Simulation summary

PBE0-D3(BJ)/SMD//B3LYP-D4 gives the aqueous cleavage of the Si-N bond of Si(NH2)2(OH)-NHSiH3 (a cluster model of silicon nitride) by HF (no further explicit waters, etchant at 1 mol/L, associative path) (remark: this method missed its lab check) a Gibbs energy of the reactant complex relative to the separated reactants (25 °C) of -17.4 kJ/mol, a Gibbs energy of the first transition state relative to the separated reactants (Si-F forms, 25 °C) of 12.9 kJ/mol, a Gibbs energy of the first intermediate relative to the separated reactants (adduct, 25 °C) of -71.0 kJ/mol, a Gibbs energy of the second transition state relative to the separated reactants (H transfer, 25 °C) of 35.2 kJ/mol, a Gibbs energy of the second intermediate relative to the separated reactants (adduct, 25 °C) of -6.7 kJ/mol and a Gibbs energy of the third transition state relative to the separated reactants (Si-N breaks, 25 °C) of -0.2 kJ/mol.

r²SCAN-D4/SMD//B3LYP-D4 predicts that aqueous-phase Si-N cleavage by HF + HCl in Si(NHSiH3)(OH)2-NHSiH3 (SiN cluster model) (extra explicit H2O: 3, etchant: 1 mol/L, preassociated, mechanism: associative) (remark: this method missed its lab check) has a Gibbs energy of the reactant complex relative to the separated reactants (25 °C) of 0.7 kJ/mol, a Gibbs energy of the first transition state relative to the separated reactants (Si-F forms and 3 H transfers, 25 °C) of 25.1 kJ/mol, a Gibbs energy of the intermediate relative to the separated reactants (adduct, 25 °C) of -23.3 kJ/mol, a Gibbs energy of the second transition state relative to the separated reactants (Si-N breaks, 25 °C) of -11.6 kJ/mol and a Gibbs energy of the product complex relative to the separated reactants (25 °C) of -67.9 kJ/mol.

LC-ωPBE-D3(BJ)/SMD//B3LYP-D4 gives the reaction of aqueous HF2⁻ with Si(SiH3)3-Br (a cluster model of Si after halogen etching) that breaks the Si-Br bond (associative pathway, 4 additional explicit waters, etchant concentration 1 mol/L) (remark: this method missed its lab check) a Gibbs energy of the reactant complex relative to the separated reactants (25 °C) of 23.3 kJ/mol, a Gibbs energy of the intermediate relative to the separated reactants (adduct, 25 °C) of -10.7 kJ/mol and a Gibbs energy of the product complex relative to the separated reactants (25 °C) of -28.7 kJ/mol.

PBE0-D3(BJ)/SMD//B3LYP-D4 gives Si–N scission by HF(aq) at SiF2-NH in cyclo-SiF2NH(SiH2NH) (Si3N4 cluster model) (associative pathway, 3 additional explicit waters, etchant concentration 1 mol/L) (remark: this method missed its lab check) a Gibbs energy of the reactant complex relative to the separated reactants (25 °C) of 26.9 kJ/mol, a Gibbs energy of the first transition state relative to the separated reactants (Si-F forms and H transfer, 25 °C) of 33.2 kJ/mol, a Gibbs energy of the first intermediate relative to the separated reactants (adduct, 25 °C) of 15.7 kJ/mol, a Gibbs energy of the second intermediate relative to the separated reactants (adduct, 25 °C) of -71.8 kJ/mol and a Gibbs energy of the product complex relative to the separated reactants (25 °C) of -127.1 kJ/mol.

ωB97M-V/SMD//B3LYP-D4 gives Ga-N bond breaking by HF2⁻(aq) in GaN modeled as a GaF2(H2O)-NHGa(OH)2(H2O) cluster (3 additional explicit water molecules, 1 M etchant, pathway in which the metal first binds the incoming group) (remark: this method missed its lab check; includes the metal's uptake of water; the metal may hold too few waters; forms with a further bridge, which can be much lower, were left out) a Gibbs energy of the reactant complex relative to the separated reactants (25 °C) of -6.3 kJ/mol, a Gibbs energy of the first transition state relative to the separated reactants (Ga-F forms, 25 °C) of 16.2 kJ/mol, a Gibbs energy of the first intermediate relative to the separated reactants (with the bond whole and a new group other than water on the metal, 25 °C) of -26.5 kJ/mol, a Gibbs energy of the second transition state relative to the separated reactants (Ga-F forms, 25 °C) of 2.9 kJ/mol, a Gibbs energy of the second intermediate relative to the separated reactants (with the bond whole and a new group other than water on the metal, 25 °C) of -37.5 kJ/mol and a Gibbs energy of the product complex relative to the separated reactants (25 °C) of -42.2 kJ/mol.

PBE0-D3(BJ)/SMD//B3LYP-D4 gives the aqueous oxidation of the Si-C bond of Si(OSiH3)(OH)2-CH3 (a cluster model of a low-k organosilicate) by peracetic acid (multistep oxidation in 1 M etchant with 3 extra explicit solvent waters) (remark: this method missed its lab check) a Gibbs energy of the reactant complex relative to the separated reactants (25 °C) of 14.1 kJ/mol, a Gibbs energy of the first transition state relative to the separated reactants (Si-O forms and 4 H transfers, 25 °C) of 103.1 kJ/mol, a Gibbs energy of the intermediate relative to the separated reactants (adduct, 25 °C) of 64.3 kJ/mol, a Gibbs energy of the second transition state relative to the separated reactants (C-O forms, Si-C breaks, O-O breaks and 3 H transfers, 25 °C) of 138.2 kJ/mol and a Gibbs energy of the product complex relative to the separated reactants (25 °C) of -319.1 kJ/mol.

PBE0-D3(BJ)/SMD//B3LYP-D4 gives HF attack on a GeH2(SiH3)-SiH3 cluster representing SiGe with Ge–Si bond rupture in aqueous medium (no additional explicit waters, 1 M etchant, direct pathway without adduct formation) (remark: this method missed its lab check) a Gibbs energy of the reactant complex relative to the separated reactants (25 °C) of 20.3 kJ/mol, a Gibbs energy of the transition state relative to the separated reactants (Ge-F forms, Ge-Si breaks and H transfer, 25 °C) of 197.4 kJ/mol and a Gibbs energy of the product complex relative to the separated reactants (25 °C) of 6.2 kJ/mol.

r²SCAN-D4/SMD//B3LYP-D4 gives Sn silicate Sn-O scission by OH⁻ (SnF3-OSi(OH)3 cluster, aqueous phase) (explicit solvation by 3 extra waters, 1 molar etchant, hydrolytic mechanism) (remark: this method missed its lab check; includes the metal's uptake of water; the metal may hold too few waters; forms with a further bridge, which can be much lower, were left out) a Gibbs energy of the reactant complex relative to the separated reactants (25 °C) of -210.5 kJ/mol, a Gibbs energy of the transition state relative to the separated reactants (Sn-O breaks, 25 °C) of -159.0 kJ/mol and a Gibbs energy of the product complex relative to the separated reactants (25 °C) of -199.6 kJ/mol.

r²SCAN-D4/SMD//B3LYP-D4 gives Si-O bond breaking by OH⁻(aq) in SiO2 modeled as a Si(OH)F2-OSiH3 cluster (no additional explicit H2O molecules, 1 mol/L etchant, associative route) (remark: this method missed its lab check; with so few waters the separated reactants lie too high, so the etchant seems too reactive) a Gibbs energy of the reactant complex relative to the separated reactants (25 °C) of -90.7 kJ/mol, a Gibbs energy of the first transition state relative to the separated reactants (Si-O forms and H transfer, 25 °C) of -20.8 kJ/mol, a Gibbs energy of the intermediate relative to the separated reactants (adduct, 25 °C) of -115.9 kJ/mol, a Gibbs energy of the second transition state relative to the separated reactants (Si-O breaks, 25 °C) of -52.7 kJ/mol and a Gibbs energy of the product complex relative to the separated reactants (25 °C) of -83.5 kJ/mol.

LC-ωPBE-D3(BJ)/SMD//B3LYP-D4 gives the aqueous cleavage of the Si-O bond of Si(OH)3-OTi(OH)3 (a cluster model of a silicate of Ti) by H3PO4 (3 further explicit waters, etchant at 1 mol/L, associative path) (remark: this method missed its lab check; includes the metal's uptake of water; the metal may hold too few waters; forms with a further bridge, which can be much lower, were left out) a Gibbs energy of the reactant complex relative to the separated reactants (25 °C) of -16.5 kJ/mol, a Gibbs energy of the first transition state relative to the separated reactants (Si-O forms, 25 °C) of 23.5 kJ/mol, a Gibbs energy of the intermediate relative to the separated reactants (adduct, 25 °C) of 17.5 kJ/mol, a Gibbs energy of the second transition state relative to the separated reactants (Si-O breaks, 25 °C) of 37.7 kJ/mol and a Gibbs energy of the product complex relative to the separated reactants (25 °C) of -0.7 kJ/mol.

DLPNO-CCSD(T)/CBS//B3LYP-D4 plus ωB97M-V/SMD solvation gives acid-promoted Si-C bond cleavage of SiF3-C2H5 by H3O⁺ in aqueous solution, a cluster model for as-deposited and plasma-treated low-k dielectrics (associative pathway, 3 additional explicit waters, etchant concentration 1 mol/L) (remark: this method missed its lab check; probably too high, as the hydronium must stay beside the bond) a Gibbs energy of the reactant complex relative to the separated reactants (25 °C) of 37.6 kJ/mol, a Gibbs energy of the intermediate relative to the separated reactants (adduct, 25 °C) of 73.9 kJ/mol, a Gibbs energy of the second transition state relative to the separated reactants (Si-O forms, Si-C breaks and 3 H transfers, 25 °C) of 195.4 kJ/mol and a Gibbs energy of the product complex relative to the separated reactants (25 °C) of -31.8 kJ/mol.

PBE0-D3(BJ)/SMD//B3LYP-D4 predicts that HCl attack on an Al(OH)2(H2O)-SbH2 cluster representing AlSb with Al–Sb bond rupture in aqueous medium (extra explicit H2O: 3, etchant: 1 mol/L, preassociated, pathway: metal binds incoming ligand first) (remark: this method missed its lab check; includes the metal's uptake of water; the metal may hold too few waters) has a Gibbs energy of the reactant complex relative to the separated reactants (25 °C) of -23.9 kJ/mol, a Gibbs energy of the second transition state relative to the separated reactants (Al-Sb breaks, 25 °C) of 11.8 kJ/mol, a Gibbs energy of the second intermediate relative to the separated reactants (with the bond broken and a new group other than water on the metal, 25 °C) of -14.8 kJ/mol and a Gibbs energy of the third transition state relative to the separated reactants (H transfer, 25 °C) of -7.0 kJ/mol.